{"compound": "(0001)-oriented β-Si₃N₄ with 6.0 NH₂ and 6.0 NH surface species per nm²", "system": "band of the scissor of NH2 bonded to Hf (one mode per cell) at the reacting site before the step N-Hf(NH2)(NEtMe)2* + NH3 → N-Hf(NH2)2(NEtMe)* + HNEtMe (earlier: Hf(NEtMe)4 binds at N-H and loses NEtMe as HNEtMe, then NH3 replaces the grafted group's NEtMe with NH2, releasing HNEtMe), cell area 1.5 nm²", "method": "GGA-PBEsol", "remark": "not checked against measurements", "surface-normal component of the infrared intensity per cell [km/mol]": 4.2}
{"compound": "bare Ru(0001)", "system": "band of the symmetric Ru-Al stretch of Al bonded to two C and three Ru (mixed with the motion of the slab's own bonds; one mode per cell) at the reacting site after the step AlMe3 → AlMe2* + Me*, 1.0 nm² cell", "method": "r2SCAN+rVV10", "remark": "not checked against measurements; the product may have lower forms", "surface-normal component of the infrared intensity per cell [km/mol]": 3.7}
{"compound": "Q³ α-cristobalite SiO₂(101) surface (4.9 SiOH nm⁻²)", "system": "band of the O-H stretch of OH bonded to Zr (the highest in wavenumber of 3 such; one mode per cell) at the reacting site before the step Zr-O-H* + Hf(NMe2)4 → Zr-O-Hf(NMe2)3* + HNMe2 (earlier: ZrCl4 binds at O-H and loses Cl as HCl, then H2O replaces the grafted group's Cl with OH, releasing HCl (three times)), cell area 1.6 nm²", "method": "r2SCAN+rVV10", "remark": "not checked against measurements", "surface-normal component of the infrared intensity per cell [km/mol]": 120}
{"compound": "(0001)-oriented α-Al₂O₃ with a hydroxylated surface (15.3 bridging OH sites/nm²)", "system": "band of the O-H stretch of hydrogen-bonded OH bonded to two Al and Ti (the lower in wavenumber of 2 such; one mode per cell) at the reacting site after the step O-SiMe3* + TiCl4 → O-TiCl3* + SiMe3Cl (earlier: SiMe3(NMe2) binds at O-H and loses NMe2 as HNMe2), cell area 1.4 nm²", "method": "rev-vdW-DF2", "remark": "not checked against measurements; the product may have lower forms", "surface-normal component of the infrared intensity per cell [km/mol]": 4.0}